Simulation summary

Calculations on Ta<sub>2</sub>WCo (space group Fm-3m, #225) with revTPSS yield a net magnetic moment μ of 0.27 μ_B/atom.
With PW91, we obtain for HfSiO<sub>4</sub> (space group P2<sub>1</sub>/c, #14) a m<sub>h</sub>* (harmonic average over directions) of 2.154 mₑ.
Calculations on Sn<sub>2</sub>Pb<sub>2</sub>SSe<sub>3</sub> (space group Pm, #6) (periodic 2/2 multilayer) with HSE06 yield a theoretical E<sub>gap</sub> of 0.81 eV.
With PBEsol, we obtain for Ti2NbVSi3Pd (space group Pmmm) (2 + 2 superlattice) an avg. distance from Nb to its 12 NNs of 2.753 Å.
Calculations on EuTl<sub>2</sub> (space group P6<sub>3</sub>/mmc, #194) with PBEsol yield an enthalpy of formation of -0.39 eV/atom.
With LDA, we obtain for SrNaIn<sub>2</sub> (space group Fm-3m, #225) a density of electronic states g(E) within roughly 0.4 eV on either side of the Fermi level of 0.520 states/eV per atom.
With PBE+D3(BJ), we obtain for ZrSnSe4 (space group P2/m) an average volume per atom of 25.2 A^3/atom.
With rev-vdW-DF2, we obtain for PdBrCl (space group Cc, #9) (periodic 1/1 multilayer) an enthalpy of formation of -0.53 eV/atom.
Calculations on a nanosheet of VTe<sub>2</sub> (parallel-stacked bilayer with Te in the hollow position) with WC (remark: doubtful) yield a density of electronic states g(E) within roughly 0.2 eV on either side of the Fermi level of 0.296 states/eV per atom and a near-E<sub>F</sub> spin polarization of -25.80 %.
With LDA, we obtain for ZnGeAsP (space group I2<sub>1</sub>2<sub>1</sub>2<sub>1</sub>, #24) (periodic 1/1 multilayer) a theoretical E<sub>gap</sub> of 0.77 eV.
Calculations on PtNi<sub>2</sub>Cu (space group P3m1, #156) with EAM (force field) yield a c<sub>44</sub> of 45.70 GPa, a largest normal-mode wavenumber at the simulation cell's Brillouin-zone center of 296.2 cm⁻¹, a ν<sub>H</sub> of 0.347, a longitudinal sound velocity v<sub>l</sub> (polycrystalline) of 4.163 km/s, a transverse wave speed c<sub>T</sub> in a polycrystalline solid of 2.016 km/s and a Debye temperature from elastic wave velocities of 295.5 K.
With LAK, we obtain for TaC (space group P-62m, #189) a density of electronic states g(E) within roughly 0.4 eV on either side of the Fermi level of 0.462 states/eV per atom.
With PBEsol, we obtain for In<sub>2</sub>AlGaAs<sub>2</sub>Bi<sub>2</sub> (space group Pmm2, #25) (periodic 2/2 multilayer) an avg. distance from Ga to its 4 NNs of 2.626 Å.
With HSE03, we obtain for ZrCrCN (space group P3m1, #156) a net magnetic moment μ of 0.66 μ_B/atom.
Calculations on FePdNiPt (space group P4/mmm, #123) (periodic 1/1 multilayer) with PBEsol yield a net magnetic moment μ of 1.14 μ_B/atom.
Calculations on Hf<sub>2</sub>Zr<sub>2</sub>CN<sub>3</sub> (space group Cm, #8) (periodic 4/4 multilayer) with PBEsol yield an average volume per atom of 11.8 A^3/atom.
With PBEsol, we obtain for Fe4CoNiPt2 (space group Pmmm) (1 + 1 superlattice) a theoretical E<sub>gap</sub> of 0.00 eV.
With PBEsol, we obtain for CoPdNi (space group P3m1, #156) an a of 2.592 Å, a cell parameter along the c axis of 6.198 Å, a density ρ of 10.31 g/cm3, an average distance from each atom to its closest neighbor of 2.471 Å and an avg. distance from Pd to its 12 NNs of 2.608 Å.
With PBE, we obtain for ZrNbCN (space group R3m) (remark: doubtful: it includes the strain energy of another functional's geometry) an enthalpy of formation of -1.12 eV/atom.
With PET-OMat-S (machine-learned potential), we obtain for Ta2Nb2CN2 (space group I-4m2) (1 + 1 superlattice) a G<sub>VRH</sub> of 175.9 GPa, an E<sub>Hill</sub> of 438.4 GPa, a c<sub>11</sub> of 614.0 GPa, a c<sub>12</sub> of 95.80 GPa, a c<sub>13</sub> of 147.6 GPa and a c<sub>33</sub> of 582.7 GPa.
With SevenNet-l3i5 (machine-learned potential), we obtain for Y4AlInN6 (space group Pmmn) (2 + 2 superlattice) an enthalpy of formation of -1.18 eV/atom.
With r²SCAN, we obtain for Fe2Pt4CuNi (space group P4/mmm) (1 + 1 superlattice) (remark: not the ground state) a theoretical E<sub>gap</sub> of 0.00 eV.
With Stillinger-Weber (force field), we obtain for Cd<sub>3</sub>ZnS<sub>2</sub>TeSe (space group Pm, #6) (periodic 2/2 multilayer) an average volume per atom of 26.4 A^3/atom.
With PBE, we obtain for ZrTiSi2N4O2 (space group P1) (1 + 1 superlattice) a theoretical E<sub>gap</sub> of 2.74 eV.